Formula  Symmetry  Functional  Remark  Bulk modulus [GPa]  experiment
zinc-blende InAs  F-43m  PET-OMAD-S (machine-learned potential)  -  54  bulk modulus = 57.2 GPa
ordered Ga0.6Al0.4P0.2Sb0.2As0.6  No. 8  PET-OMat-S (machine-learned potential)  -  60  -
ordered In0.5Al0.5GaO3  No. 146  MACE-MPA-0 (machine-learned potential)  -  186  -
Sc2InYN4  No. 25  PET-MAD-S 1.6 (machine-learned potential)  -  179  -
ordered Ge1.5Sn1.5N4  No. 6  MACE-MPA-0 (machine-learned potential)  -  146  -
cuprite cuprous oxide  -  MACE-MPA-0 (machine-learned potential)  -  115  bulk modulus = 105 GPa
SnPbSTe  No. 160  MACE-MPA-0 (machine-learned potential)  doubtful: the cell is unstable against strain in DFT  27  -
ordered MgSn0.5Ge0.5O3  No. 146  MACE-MPA-0 (machine-learned potential)  -  150  -
HfTiCo3GeSi3  Pm  MACE-MPA-0 (machine-learned potential)  doubtful: it relaxed to a cell whose proportions differ from the given one's by over 8%  161  -
alpha-aluminum  -  optB88-vdW  -  69  bulk modulus = 75 GPa (293 K)
ordered In0.25Ga0.75As0.5Sb0.5  No. 160  PET-OMat-S (machine-learned potential)  -  48  -
BiSbI6  No. 146  PBE+D3(BJ)  -  12  -